{"formula": "dissociation of adsorbed CH2CHCHCCH2 into adsorbed CH2CCHCCH2 and H on Ni/Si-terminated NiSi(010) (b < a < c setting)", "xc": "RPBE//rev-vdW-DF2", "remark": "only an estimate, as no saddle converged", "transition-state energy relative to the adsorbed reactant [eV]": 1.06, "transition-state energy relative to the gas-phase reactant [eV]": -0.87}
{"formula": "reaction WHCp2* → WCp2* + H* on W(110)", "xc": "rev-vdW-DF2", "remark": "this method missed its lab check", "transition-state energy relative to the adsorbed reactant [eV]": 0.14}
{"formula": "the reaction RhCp(CO)2* → Rh(cyclo[CCHCHCHCH])(CO)2* + H* on Rh(211)", "xc": "rev-vdW-DF2", "remark": "this method missed its lab check; a bond is so stretched that an adsorbate may be little more than its pieces; the barrier may be too low, as DFT didn't follow the whole path; it probably has a faster way to split", "transition-state energy relative to the adsorbed reactant [eV]": 0.51}
{"formula": "TiBr3* -> TiBr2* + Br* on γ-TiAl(110) with Al termination", "xc": "RPBE//rev-vdW-DF2", "remark": "may include the slab's own magnetism", "transition-state energy relative to the adsorbed reactant [eV]": 0.23}
{"formula": "dissociation of adsorbed CH2NCH into CHNCH* and H* on Si-terminated CoSi2(111)", "xc": "optB88-vdW//rev-vdW-DF2", "remark": "the same calculation in rev-vdW-DF2 missed its lab check", "transition-state energy relative to the adsorbed reactant [eV]": 0.54}
{"formula": "SiI* dissociation to I* + Si* over Si-terminated NbSi2(10-12)", "xc": "rev-vdW-DF2", "remark": "this method missed its lab check; a pose with a barely broken bond is lower; the saddle is mainly another motion than the bond's breaking", "transition-state energy relative to the adsorbed reactant [eV]": 0.42}
{"formula": "CH3C(C)CHC(CH3)CH2O* dissociation to CH3C(C)CHC(CH3)CHO* + H* at the (0001) surface of ruthenium", "xc": "r2SCAN+rVV10//rev-vdW-DF2", "remark": "the same calculation in rev-vdW-DF2 missed its lab check", "transition-state energy relative to the adsorbed reactant [eV]": 0.66}
{"formula": "scission of SiHI2* into SiHI* and I* on the (011) face of IrSi terminated by Si (axes b < a < c)", "xc": "RPBE//rev-vdW-DF2", "transition-state energy relative to the adsorbed reactant [eV]": 0.10}